| Formula | Space group | Case | Theory | Remark | Result |
|---|---|---|---|---|---|
| corundum (alumina) | - | diffusion of interstitial indium, path: the lowest for long-range travel, charge +3 | r²SCAN | a rival form or path lies close; not checked against measurements | migration energy Em at ΔV/V0 = -1.5% (hydrostatic) 3.684 eV; migration energy Em at ΔV/V0 = +1.5% (hydrostatic) 3.369 eV; Em at -2% biaxial (001) in-plane strain 2.980 eV; Em at +2% biaxial (001) in-plane strain 3.952 eV; Em under [100] uniaxial stress at -1% strain (most favourable orientation) 3.433 eV; Em under [100] uniaxial stress at +1% strain (most favourable orientation) 3.613 eV |
| Au | Fm-3m | N migration by the interstitial mechanism, path: the lowest for long-range travel | GGA-PBEsol | this method missed its lab check | migration energy Em at ΔV/V0 = -1.5% (hydrostatic) 0.679 eV; migration energy Em at ΔV/V0 = +1.5% (hydrostatic) 0.682 eV; migration energy at -2% biaxial strain in the (111) plane for the most favorable orientation 0.611 eV; migration energy at +2% biaxial strain in the (111) plane for the most favorable orientation 0.602 eV; Em under [100] uniaxial stress at -1% strain (most favourable orientation) 0.681 eV; Em under [100] uniaxial stress at +1% strain (most favourable orientation) 0.681 eV |
| aluminum | Fm-3m, cubic | vacancy-mediated vanadium diffusion on the aluminum sublattice, path: the lowest for long-range travel | GGA-PBEsol | this method missed its lab check | migration energy Em at ΔV/V0 = -1.5% (hydrostatic) 1.926 eV; migration energy Em at ΔV/V0 = +1.5% (hydrostatic) 1.844 eV; migration energy at -2% biaxial strain in the (111) plane for the most favorable orientation 1.897 eV; migration energy at +2% biaxial strain in the (111) plane for the most favorable orientation 1.786 eV; Em under [100] uniaxial stress at -1% strain (most favourable orientation) 1.870 eV; Em under [100] uniaxial stress at +1% strain (most favourable orientation) 1.815 eV |
| c-silicon | - | V_Si-mediated Ga_Si diffusion, path: the lowest for long-range travel, charge 0 | r²SCAN | this method missed its lab check | migration energy Em at ΔV/V0 = -1.5% (hydrostatic) 1.227 eV; migration energy Em at ΔV/V0 = +1.5% (hydrostatic) 1.454 eV; migration energy at -2% biaxial strain in the (001) plane for the most favorable orientation 1.224 eV; migration energy at +2% biaxial strain in the (001) plane for the most favorable orientation 1.549 eV; Em under [110] uniaxial stress at -1% strain (most favourable orientation) 1.307 eV; Em under [110] uniaxial stress at +1% strain (most favourable orientation) 1.347 eV |
| cubic diamond (carbon) | - | V_C-mediated B_C diffusion, path: the lowest for long-range travel, charge -1 | r²SCAN | this method missed its lab check | migration energy Em at ΔV/V0 = -1.5% (hydrostatic) 4.288 eV; migration energy Em at ΔV/V0 = +1.5% (hydrostatic) 4.323 eV; migration energy at -2% biaxial strain in the (001) plane for the most favorable orientation 4.179 eV; migration energy at +2% biaxial strain in the (001) plane for the most favorable orientation 4.326 eV; Em under [110] uniaxial stress at -1% strain (most favourable orientation) 4.161 eV; Em under [110] uniaxial stress at +1% strain (most favourable orientation) 4.214 eV |
| HfSiO4 | I41/amd | Na migration by the interstitial mechanism, path: the lowest for long-range travel along one line, charge +1 | r²SCAN | not checked against measurements | migration energy Em at ΔV/V0 = -1.5% (hydrostatic) 0.181 eV; migration energy Em at ΔV/V0 = +1.5% (hydrostatic) 0.158 eV; Em at -2% biaxial (001) in-plane strain 0.225 eV; Em at +2% biaxial (001) in-plane strain 0.120 eV; Em under [100] uniaxial stress at -1% strain (most favourable orientation) 0.219 eV; Em under [100] uniaxial stress at +1% strain (most favourable orientation) 0.191 eV |
| zinc-blende indium phosphide | F-43m, cubic | V_In-mediated Al_In diffusion, path: the lowest for long-range travel, charge -3 | r²SCAN | this method missed its lab check | migration energy Em at ΔV/V0 = -1.5% (hydrostatic) 2.143 eV; migration energy Em at ΔV/V0 = +1.5% (hydrostatic) 2.186 eV; migration energy at -2% biaxial strain in the (001) plane for the most favorable orientation 1.939 eV; migration energy at +2% biaxial strain in the (001) plane for the most favorable orientation 2.054 eV; Em under [110] uniaxial stress at -1% strain (most favourable orientation) 2.099 eV; Em under [110] uniaxial stress at +1% strain (most favourable orientation) 2.150 eV |
| zircon-type ZrSiO4 | - | V_O-mediated Cl_O diffusion, path: the lowest for long-range travel, charge +3 | r²SCAN | not checked against measurements | migration energy Em at ΔV/V0 = -1.5% (hydrostatic) 3.418 eV; migration energy Em at ΔV/V0 = +1.5% (hydrostatic) 3.277 eV; Em at -2% biaxial (001) in-plane strain 3.343 eV; Em at +2% biaxial (001) in-plane strain 3.285 eV; Em under [100] uniaxial stress at -1% strain (most favourable orientation) 3.243 eV; Em under [100] uniaxial stress at +1% strain (most favourable orientation) 3.230 eV |